Calculated properties

Task: estimate the LDA result for I on the S site (IS) in rhombohedral In5Te2Se2S in R3m (1 in every 4 substituted).
Answer: mean density of states in a window of roughly ±0.4 eV centred on EF 0.379 states/eV per atom

Q: What does PET-OMat-S (machine-learned potential) give for Mg on the In site (MgIn) in cubic ZrIn6 in Fm-3m (1 in every 24 substituted)?
A: The substitution energy E_sub is -0.3 eV.

Q: What does PBEsol give for tetragonal AgAlSnTe4 in I-4?
A: The cell length a is 6.176 Å and the c lattice constant is 11.79 Å.

Q: What does r2SCAN give for tetragonal PrTeCl in P4/nmm?
A: The magnetic moment is 0.7 μB/atom.

Task: estimate the rev-vdW-DF2 result for the (001) face of monoclinic La2PdAl2 in C2/m (film thickness 9.2 Å) (remark: doubtful: it includes the strain energy of another functional's geometry).
Answer: surface energy per unit area 1.1 J m-2

Task: estimate the PBEsol result for the (100) face of orthorhombic WAg in Cmme (film thickness 4.7 Å).
Answer: calculated bandgap 0.0 eV

Q: What does HSE06 give for Cl on the S site (ClS) in tetragonal ordered Mg0.25Zn0.75S in I-42m (1 in every 16 substituted) (remark: doubtful: it includes the strain energy of another functional's geometry)?
A: The substitution energy E_sub is 2.0 eV.

Q: What does HSE06 give for Na on the Ag site (NaAg) (site 1 of 2) in monoclinic Rb2Ag2GeS4 in C2/c (1 in every 8 substituted)?
A: The calculated max. energy gap near EF is 3.015 eV and the calculated E_gap (HOMO-LUMO) is 3.015 eV.

Task: estimate the HSE06 result for tetragonal Nb9Pd26Au in I4/mmm.
Answer: mean density of states in a window of roughly ±0.4 eV centred on EF 0.368 states/eV per atom

Task: estimate the PBEsol result for HgZn4SeTe4 in Cm.
Answer: cell length a 7.423 Å, unit-cell parameter b 4.302 Å, c lattice constant 17.75 Å, theoretical density 6.218 g cm⁻³, mean distance to the closest neighbouring atom 2.595 Å and average bond length from Zn to its 4 closest atoms 2.605 Å

Task: estimate the HSE06 result for Mn on the Pd site (MnPd) in trigonal Pd2In3 in P-3m1 (1 in every 12 substituted).
Answer: total spin moment ms of the cell 4.297 Bohr magnetons and maximum local spin moment 4.420 Bohr magnetons

Q: What does HSE06 give for the (110) face of tetragonal Sc5Bi4Se in I4/mmm (film thickness 11.7 Å) (remark: doubtful: it includes the strain energy of another functional's geometry)?
A: The surface energy per unit area is 0.4 J m-2.

Q: What does LDA give for neutral Ni on the Si site (NiSi) (site 7 of 8) in monoclinic Ti6PtNiSi8 in Pm (32 atoms per supercell, pure elements as reference) (remark: doubtful: it includes the strain energy of another functional's geometry)?
A: The energy of formation is 0.1 eV.

Q: What does HSE06 give for the (100) surface of Ti8AlSb2 in C2/m (13.3 Å film)?
A: The calculated bandgap is 0.0 eV.

Q: What does PBEsol give for the (001) face of cubic MgGa12 in Im-3 (film thickness 3.9 Å)?
A: The mean distance to the closest neighbouring atom is 2.724 Å, the slab thickness between the outermost nuclei is 2.820 Å and the shortest interatomic distance is 2.593 Å.

Task: estimate the r2SCAN result for tetragonal IrRhCo2Al4 in P4/mmm (remark: doubtful).
Answer: E_form -0.8 eV per atom

Q: What does mBEEF give for neutral Pt on the S site (PtS) in a sheet of PtS2 (in the sulfur-rich limit, using a cell of 36 atoms) (remark: doubtful: it includes the strain energy of another functional's geometry)?
A: The energy of formation is 3.2 eV.

Q: What does LDA give for a neutral missing Si atom (Va_Si) (next to 2 Ge, 2 Mo and 2 V) in monoclinic VMo3Ge5Si3 in Pm (periodic cell with 24 atoms)?
A: The mean density of states in a window of roughly ±0.4 eV centred on EF is 0.502 states/eV per atom.

Q: What does r2SCAN give for a (110)-oriented film of MnPtCuAl (about 11 Å thick, with cadmium in place of the outermost aluminum)?
A: The mean density of states in a window of roughly ±0.2 eV centred on EF is 0.397 states/eV per atom, the spin polarisation of the electronic states near the Fermi level is -18.51 % and the maximum local spin moment is 4.220 Bohr magnetons.

Task: estimate the r2SCAN result for tetragonal SrLaNiO4 in I4mm.
Answer: mean density of states in a window of roughly ±0.2 eV centred on EF 0.126 states/eV per atom, spin polarisation of the electronic states near the Fermi level 99.67 % and maximum local spin moment 1.013 Bohr magnetons

Q: What does vdW-DF3-opt1 give for the (010) surface of CoSn4 in Ccce (23.0 Å film)?
A: The WF is 4.4 eV.

Task: estimate the PET-MAD-S 1.6+D3(BJ) (machine-learned potential) result for cubic NaBaHgBi in F-43m.
Answer: bulk modulus 25 GPa

Q: What does PBEsol give for the (101) face of tetragonal IrRh4Al5 in P4/mmm (film thickness 11.7 Å)?
A: The surface energy per unit area is 2.9 J m-2.

Task: estimate the AM05 result for Hg on the Cu site (HgCu) in tetragonal LuCu2O4 in I41/a (1 in every 8 substituted) (remark: doubtful: the run may have ended in a false, metastable or unconverged electronic or spin state).
Answer: mean density of states in a window of roughly ±0.4 eV centred on EF 0.433 states/eV per atom, total spin moment ms of the cell 0.004 Bohr magnetons and maximum local spin moment 0.002 Bohr magnetons